Relaxed structures from a DFT study of the step O-Hf(OMe)3* → O-HfH(OMe)2* + H2C=O (earlier: Hf(OMe)4 monomer binds at O-H and loses OMe as MeOH) on α-cristobalite SiO2(101) with 4.9 single silanols per nm²

They can include metastable forms, forms that only their symmetry keeps from distorting, and reference structures, such as a clean host or a free molecule. Many lattices were held, and may come from another functional. Learned potentials proposed many of the starting structures, and made any amorphous part.

A slab (2 C, 22 H, 1 Hf, 66 O and 32 Si atoms), relaxed in r2SCAN+rVV10 with the first 40 atoms held:
123
Lattice="12.8567 0 0 -2.0524 12.6918 0 0 0 21" pbc="T T F"
H 7.08 2.814 4.75
H 3.353 5.987 4.75
H -0.375 9.16 4.75
H 8.755 12.333 4.75
H 1.73 0.184 5.224
H 10.859 3.357 5.224
H 7.132 6.53 5.224
H 3.405 9.703 5.224
O 5.86 1.102 6.082
Si 6.589 2.542 6.105
O 2.133 4.275 6.082
Si 2.862 5.715 6.105
O 11.262 7.448 6.082
Si -0.866 8.888 6.105
O 7.535 10.621 6.082
Si 8.264 12.061 6.105
O 9.266 0.518 6.524
O 5.539 3.691 6.524
O 1.812 6.864 6.524
O 10.942 10.037 6.524
Si 2.254 0.294 6.593
O 0 2.816 6.648
Si 11.383 3.467 6.593
O 9.129 5.989 6.648
Si 7.656 6.64 6.593
O 5.402 9.162 6.648
Si 3.929 9.813 6.593
O 1.675 12.335 6.648
O 2.383 1.84 7.04
O 11.512 5.013 7.04
O 7.785 8.186 7.04
O 4.058 11.358 7.04
Si 5.232 0.017 7.095
Si 1.505 3.19 7.095
Si 10.634 6.363 7.095
Si 6.907 9.536 7.095
O 7.806 2.577 7.164
O 4.078 5.75 7.164
O 0.351 8.923 7.164
O 9.48 12.096 7.164
Si 9.109 1.721 7.598
O 10.409 2.678 7.617
Si 5.377 4.893 7.605
O 6.681 5.847 7.615
Si 1.648 8.063 7.6
O 2.952 9.02 7.617
Si 10.778 11.238 7.599
O -0.772 12.191 7.616
O 5.252 0.639 8.589
O 1.546 3.84 8.569
O 10.641 7.008 8.575
O 6.941 10.161 8.583
O 8.943 1.135 9.097
O 5.185 4.324 9.105
O 1.43 7.466 9.085
O 10.556 10.662 9.089
Si 4.59 0.397 10.039
O 0.122 2.154 9.974
Si 0.89 3.581 10.015
O 9.207 5.365 10.026
Si 10 6.778 10.036
O 5.479 8.502 10.01
Si 6.299 9.893 10.033
O 1.756 11.674 10.027
O 3.608 1.615 10.411
O -0.143 4.773 10.356
O 8.994 7.989 10.394
O 5.292 11.121 10.376
Si 9.464 1.377 10.612
Si 5.687 4.531 10.633
Si 1.942 7.656 10.608
Si 11.086 10.859 10.605
O 7.152 3.886 10.842
O 3.413 7.024 10.797
O -0.317 10.181 10.767
O 10.924 0.749 10.871
O 9.56 2.94 10.976
O 5.812 6.093 11.024
O 2.079 9.224 10.981
O -1.598 12.422 10.975
Si 12.48 1.108 11.113
O 2.047 3.599 11.142
Si 8.687 4.295 11.13
O 11.184 6.778 11.135
Si 4.937 7.448 11.131
Si 1.207 10.582 11.102
O 5.779 0.385 11.158
O 7.44 9.927 11.174
Si 3.37 2.759 11.546
Si -0.37 5.898 11.504
Si 5.1 12.298 11.451
O 8.404 0.6 11.573
O 4.651 3.749 11.599
O 0.912 6.885 11.59
Si 8.795 9.109 11.556
O 10.042 10.133 11.595
O -0.147 1.778 12.58
O 8.817 4.903 12.626
O 5.171 8.076 12.599
O 1.401 11.188 12.582
H 0.752 1.719 12.937
O -0.711 5.184 12.924
O 4.838 11.596 12.947
O 3.03 2.108 12.985
H 9.704 5.096 12.955
O 8.669 8.469 13.031
H -0.372 4.293 13.068
H 4.534 8.664 13.071
H 7.925 7.881 13.195
H 5.369 10.815 13.163
H 3.709 1.559 13.436
H 6.118 2.288 13.43
Hf 2.757 11.41 13.954
O 5.071 0.65 14.126
O 3.685 9.647 14.213
C 6.017 1.682 14.337
H 6.998 1.267 14.592
H 2.838 7.783 14.558
C 3.378 8.567 15.1
H 5.684 2.328 15.154
H 4.308 8.144 15.489
H 1.893 11.205 15.564
H 2.761 8.909 15.933

A slab (2 C, 22 H, 1 Hf, 66 O and 32 Si atoms), relaxed in rev-vdW-DF2 with the first 40 atoms held:
123
Lattice="12.8567 0 0 -2.0524 12.6918 0 0 0 21" pbc="T T F"
H 7.08 2.814 4.75
H 3.353 5.987 4.75
H -0.375 9.16 4.75
H 8.755 12.333 4.75
H 1.73 0.184 5.224
H 10.859 3.357 5.224
H 7.132 6.53 5.224
H 3.405 9.703 5.224
O 5.86 1.102 6.082
Si 6.589 2.542 6.105
O 2.133 4.275 6.082
Si 2.862 5.715 6.105
O 11.262 7.448 6.082
Si -0.866 8.888 6.105
O 7.535 10.621 6.082
Si 8.264 12.061 6.105
O 9.266 0.518 6.524
O 5.539 3.691 6.524
O 1.812 6.864 6.524
O 10.942 10.037 6.524
Si 2.254 0.294 6.593
O 0 2.816 6.648
Si 11.383 3.467 6.593
O 9.129 5.989 6.648
Si 7.656 6.64 6.593
O 5.402 9.162 6.648
Si 3.929 9.813 6.593
O 1.675 12.335 6.648
O 2.383 1.84 7.04
O 11.512 5.013 7.04
O 7.785 8.186 7.04
O 4.058 11.358 7.04
Si 5.232 0.017 7.095
Si 1.505 3.19 7.095
Si 10.634 6.363 7.095
Si 6.907 9.536 7.095
O 7.806 2.577 7.164
O 4.078 5.75 7.164
O 0.351 8.923 7.164
O 9.48 12.096 7.164
Si 9.111 1.716 7.619
O 10.418 2.679 7.648
Si 5.378 4.888 7.627
O 6.69 5.848 7.647
Si 1.649 8.058 7.623
O 2.961 9.021 7.649
Si 10.779 11.233 7.621
O -0.763 12.19 7.648
O 5.255 0.648 8.602
O 1.551 3.85 8.58
O 10.638 7.02 8.587
O 6.945 10.17 8.595
O 8.934 1.113 9.124
O 5.173 4.305 9.134
O 1.423 7.447 9.114
O 10.535 10.646 9.117
O 0.13 2.136 9.992
Si 0.885 3.583 10.033
O 5.486 8.486 10.037
O 1.762 11.654 10.045
Si 4.583 0.398 10.06
O 9.209 5.354 10.053
Si 9.991 6.786 10.059
Si 6.292 9.899 10.053
O 3.572 1.612 10.427
O -0.175 4.772 10.367
O 8.962 7.994 10.419
O 5.257 11.124 10.387
Si 9.483 1.352 10.645
Si 1.956 7.627 10.646
Si 11.096 10.832 10.638
Si 5.703 4.501 10.669
O 3.43 6.968 10.829
O -0.306 10.117 10.772
O 10.943 0.689 10.896
O 7.171 3.825 10.863
O 9.617 2.924 11.011
O 2.124 9.203 11.029
O -1.545 12.401 11.017
O 5.861 6.071 11.07
Si 1.215 10.555 11.132
O 5.766 0.41 11.204
Si 12.503 1.084 11.151
O 2.041 3.629 11.18
Si 8.706 4.27 11.17
O 11.181 6.812 11.172
Si 4.958 7.424 11.175
O 7.428 9.964 11.217
Si -0.386 5.892 11.542
Si 5.089 12.297 11.489
O 8.413 0.59 11.627
Si 3.355 2.754 11.588
O 0.923 6.862 11.65
Si 8.777 9.112 11.605
O 4.664 3.726 11.659
O 10.052 10.119 11.657
O -0.137 1.769 12.628
O 1.377 11.174 12.626
O 8.817 4.87 12.684
O 5.19 8.057 12.656
H 0.774 1.713 12.988
O 2.99 2.091 13.031
H 9.714 5.062 13.021
O -0.759 5.16 12.962
O 4.825 11.582 12.994
H -0.416 4.258 13.101
O 8.625 8.465 13.09
H 4.539 8.646 13.134
H 5.387 10.81 13.215
H 7.824 7.937 13.256
H 3.68 1.542 13.495
H 6.109 2.32 13.638
Hf 2.729 11.385 14.013
O 5.034 0.634 14.212
O 3.666 9.615 14.279
C 5.982 1.654 14.511
H 2.797 7.749 14.646
H 6.962 1.217 14.767
C 3.347 8.542 15.183
H 5.626 2.255 15.364
H 4.28 8.113 15.584
H 1.841 11.169 15.619
H 2.727 8.902 16.017

A slab (2 C, 22 H, 1 Hf, 66 O and 32 Si atoms), relaxed in PBEsol with the first 40 atoms held:
123
Lattice="12.8567 0 0 -2.0524 12.6918 0 0 0 21" pbc="T T F"
H 7.08 2.814 4.75
H 3.353 5.987 4.75
H -0.375 9.16 4.75
H 8.755 12.333 4.75
H 1.73 0.184 5.224
H 10.859 3.357 5.224
H 7.132 6.53 5.224
H 3.405 9.703 5.224
O 5.86 1.102 6.082
Si 6.589 2.542 6.105
O 2.133 4.275 6.082
Si 2.862 5.715 6.105
O 11.262 7.448 6.082
Si -0.866 8.888 6.105
O 7.535 10.621 6.082
Si 8.264 12.061 6.105
O 9.266 0.518 6.524
O 5.539 3.691 6.524
O 1.812 6.864 6.524
O 10.942 10.037 6.524
Si 2.254 0.294 6.593
O 0 2.816 6.648
Si 11.383 3.467 6.593
O 9.129 5.989 6.648
Si 7.656 6.64 6.593
O 5.402 9.162 6.648
Si 3.929 9.813 6.593
O 1.675 12.335 6.648
O 2.383 1.84 7.04
O 11.512 5.013 7.04
O 7.785 8.186 7.04
O 4.058 11.358 7.04
Si 5.232 0.017 7.095
Si 1.505 3.19 7.095
Si 10.634 6.363 7.095
Si 6.907 9.536 7.095
O 7.806 2.577 7.164
O 4.078 5.75 7.164
O 0.351 8.923 7.164
O 9.48 12.096 7.164
Si 9.113 1.719 7.613
O 10.416 2.681 7.636
Si 5.38 4.892 7.624
O 6.688 5.849 7.634
Si 1.649 8.06 7.616
O 2.958 9.02 7.638
Si 10.781 11.237 7.614
O -0.764 12.191 7.636
O 5.251 0.628 8.605
O 1.555 3.843 8.577
O 10.64 7.01 8.585
O 6.926 10.147 8.603
O 8.959 1.129 9.122
O 5.195 4.337 9.142
O 1.419 7.463 9.108
O 10.551 10.673 9.117
O 0.122 2.144 9.982
Si 0.888 3.579 10.026
O 9.174 5.38 10.043
Si 4.585 0.395 10.065
Si 9.99 6.787 10.054
O 5.455 8.503 10.075
Si 6.291 9.892 10.07
O 1.754 11.663 10.074
O 3.592 1.619 10.422
O -0.164 4.77 10.352
O 8.989 8.013 10.41
O 5.285 11.134 10.416
Si 9.478 1.393 10.646
Si 1.927 7.637 10.645
Si 11.083 10.869 10.643
Si 5.684 4.539 10.688
O 3.398 6.99 10.838
O -0.324 10.162 10.809
O 10.935 0.755 10.95
O 7.152 3.888 10.924
O 9.582 2.962 10.998
O 2.081 9.207 11.037
O -1.575 12.432 11.032
O 5.811 6.1 11.109
O 5.768 0.409 11.202
Si 12.501 1.126 11.167
O 2.04 3.618 11.17
Si 8.694 4.314 11.182
O 11.171 6.785 11.168
Si 4.912 7.452 11.212
O 7.432 9.942 11.222
Si 1.202 10.569 11.157
Si -0.392 5.874 11.529
Si 5.101 12.321 11.49
O 8.409 0.627 11.618
Si 3.356 2.753 11.58
O 0.897 6.862 11.638
Si 8.794 9.116 11.599
O 4.645 3.742 11.655
O 10.036 10.157 11.651
O -0.088 1.829 12.623
O 8.881 4.919 12.682
O 5.119 8.073 12.691
O 1.395 11.164 12.652
H 0.846 1.793 12.933
O -0.763 5.126 12.937
O 2.98 2.088 13.014
H -0.445 4.206 13.034
H 9.806 5.073 12.969
O 4.829 11.653 13.013
O 8.679 8.471 13.083
H 7.959 7.833 13.229
H 4.495 8.694 13.179
H 5.345 10.853 13.255
H 3.655 1.513 13.486
Hf 2.775 11.419 13.987
O 4.901 0.664 14.28
H 5.559 2.628 14.333
O 3.768 9.693 14.312
C 5.649 1.688 14.908
H 6.72 1.418 14.962
H 3.315 7.804 15.059
C 3.733 8.769 15.398
H 1.982 11.13 15.626
H 4.757 8.59 15.774
H 5.274 1.862 15.932
H 3.108 9.158 16.219
